Simulation summary

With HSE06, we obtain for rhombohedral K$_{2}$PbSeSO$_{8}$ (space group R3m) (remark: doubtful: the cell and its end members may not have kept one structure) an E$_{mix}$ (ref. K$_{2}$PbS$_{2}$O$_{8}$ and K$_{2}$PbSe$_{2}$O$_{8}$, both R$\bar{3}$m) of 3.720 meV atom⁻¹.